Computed values

When a (111) slab of famatinite (Cu₃SbS₄) is calculated with r2SCAN meta-GGA, the surface energy per unit area is 0.34 J m-2.

When the (103) surface of CuBe2GaS4 in I-4 is calculated with r2SCAN meta-GGA, the surface energy per unit area is 0.76 J m-2.

When a (101) slab of InCd₃Au₂ in No. 26 is calculated with r2SCAN meta-GGA, the surface energy per unit area is 0.63 J m-2.

We ran r2SCAN meta-GGA on a (001) slab of Mg₄SiS₆ in No. 9 and found that its surface energy per unit area is 0.58 J m-2.

When a (321) slab of Ni₄Ca₃Si₄ in No. 217 (without spin polarization) is calculated with r2SCAN meta-GGA, the surface energy per unit area is 1.40 J m-2.

We ran r2SCAN meta-GGA on a (311) slab of TiHf₂O₆ in No. 15 and found that its surface energy per unit area is 1.17 J m-2.

When a (210) slab of MgCa₃O in No. 221 is calculated with r2SCAN meta-GGA, the surface energy per unit area is 0.73 J m-2.

When the (001) surface of InSb3Se6 in P21/m is calculated with r2SCAN+rVV10, the surface energy per unit area is 0.21 J m-2.

When CaCO3 (R-3c) is measured, the surface energy is 0.23 J/m² (single crystal, 298 K). When a (100) slab of aragonite calcium carbonate is calculated with r2SCAN meta-GGA, the surface energy per unit area is 0.65 J m-2.

When a (111) slab of ordered Ge₀.₁₈₇₅Si₀.₈₁₂₅ in No. 1 is calculated with r2SCAN meta-GGA (remark: may be polar), the surface energy per unit area is 1.51 J m-2.

When a (201̄) slab of Ta₂NiMg₂O₈ in No. 12 is calculated with r2SCAN meta-GGA (remark: may be polar), the surface energy per unit area is 1.13 J m-2.

We ran r2SCAN meta-GGA on a (101̄2) slab of Mn₃NbTi₃ in No. 187 and found that its surface energy per unit area is 2.10 J m-2.